Crystal	Space group	System	Functional	Result
ZrC (zirconium monocarbide)	Fm-3m, #225	H interstitial, ground-state configuration, H adjacent to 1 C	DFT-r2SCAN	shortest H-C interatomic distance 1.14 Å; separation of the hydrogen atom from the closest ideal H-neighboring carbon lattice site 1.08 Å
Ta<sub>2</sub>C (tantalum hemicarbide)	P-3m1, #164	migration of the H interstitial, at the top of the highest barrier on the 3D diffusion pathway, 1 C neighboring H	DFT-r2SCAN	shortest H-C interatomic distance 1.15 Å; separation of the hydrogen atom from the closest ideal H-neighboring carbon lattice site 1.05 Å; H jump distance 4.22 Å